DFT results

GeSn5N8 in F-43m, neutral N vacancy (next to 1 Ge and 3 Sn), 28-atom cell | PBE | calculated energy gap between occupied and unoccupied states: 0.000 eV
hexagonal gadolinium oxide | PBEsol | maximum local spin moment: 6.759 μ_B
ordered PtS0.5Se1.5 in Pm, In_Pt center (next to 2 S and 4 Se), 25% In | PBEsol | electronic density of states near the Fermi level (within about 0.4 eV): 0.269 states/eV per atom
ordered Ba0.5Sr0.5FI, nanosheet | PBE (remark: doubtful: the cell and its end members may not have kept one structure) | mixing enthalpy ΔH_mix with respect to SrFI and BaFI in the same 2D structure: 9.599 meV/atom
SnMoS2Se2 in Pm | PBE+D3(BJ) | formation energy from the elements: -0.4 eV per atom
Ba2HF3 in R3m | PET-MAD-S 1.6 (machine-learned potential) | bulk modulus: 52 GPa
Hg3Zn3Se3TeS2 in P31m | LDA (remark: doubtful: it includes the strain energy of another functional's geometry) | formation energy referenced to the P3m1 phases of HgZnSeTe and HgZnSeS: -7.283 meV/atom
kalsilite (KAlSiO4) in P6_3, Fe_Si center, 1 in 6 | r2SCAN | length of lattice vector a: 5.163 angstrom | unit cell dimension c: 8.867 angstrom | avg. dopant–NN distance (4 neighbors): 1.783 angstrom | ΔV/V (per-atom volumes): 1.458 %
In6PNAs2Sb2 in Cm | PBEsol | volume per atom: 27 Å³/atom
half-Heusler HfNiSi (110), 6.1 Å film | HSE06 | WF: 4.1 eV
Hf2Si (dihafnium silicide) in I4/mcm, (101) face, 10.0 Å film | r2SCAN | WF: 3.4 eV
AlNbN2 in R-3m, (11-20) surface, 8.7 Å film | LDA | WF: 3.8 eV